Calculated properties

HSE06 on r2SCAN geometries predicts that an O atom (bonded to 2 In and 1 Ga at 1.86 to 2.10 Å) in amorphous InGaZnO4 of low density (5.53 g/cm³) (defect-free, quenched sample 6) (remark: such values missed their lab check; a learned potential made the glass) has a nuclear quadrupole coupling constant C_Q of ¹⁷O of 5.24 MHz.